First-principles data

Within DFT-PBE, Zn3CdO4 in Pm-3m (remark: doubtful) is found to have a DOS within ~0.4 eV of EF of 0.032 states/eV per atom.
IrRu₅ in No. 155 was studied in DFT-PBEsol, where its DOS within ~0.4 eV of EF equals 0.812 states/eV per atom.
Within DFT-PBEsol, the (11-20) surface of MgZnO2 in R3m (8.2 Å film) is found to have a CBM depth below vacuum of 3.81 eV.
Bi₅SbTe₉ in No. 8 was studied in DFT (LDA), where its theoretical lowest direct bandgap equals 0.174 eV.
Within PET-OMAD-S (machine-learned potential), a neutral S-on-Hf antisite (site 1 of 4) in Hf4TiS2Se8 in P3m1 (45-atom cell, from the pure elements) (remark: doubtful: it includes the strain energy of another functional's geometry) is found to have an energy of formation of 5.17 eV.
Within DFT-PBE, V_Ga× (site 2 of 3) in AlGa₅Ru₆ in No. 47 (24-atom cell, from the pure elements) is found to have an energy of formation of 3.11 eV.
V_Ta× in TaTiSi₂ in No. 187 (36-atom cell, from the pure elements) was studied in PET-MAD-S 1.6 (machine-learned potential), where its energy of formation equals 2.27 eV.
The (010) surface of Ga3AlAs4 in Cm (4.0 Å film) was studied in DFT (LDA), where its ionisation energy equals 5.78 eV.